First-principles data

V6FeIr (Amm2) by r2SCAN → Fe magnetic moment 1.86 Bohr magnetons, Ir magnetic moment 0.14 Bohr magnetons